DFT results

At the HSE06-D3(BJ)//r²SCAN+rVV10 with a ωB97M-V cluster correction level, the reaction O-SiHCl2* + H → O-SiCl2* + H2 (hydrogen abstraction by a radical; following O-H* + SiHCl3 → O-SiHCl2* + HCl; the grafted Si is bonded to one O of the surface) on α-cristobalite SiO2(101) with 4.9 single silanols per nm² (1.63 nm² cell) (remark: not checked against measurements) shows an energy barrier relative to the adsorbed reactants of 0.18 eV, a transition-state energy relative to the separated reactants of 0.21 eV, a backward activation energy from the adsorbed product complex of 0.70 eV and an overall ΔE‡ including the desorption step (greatest rise from any state to any that follows it) of 0.21 eV.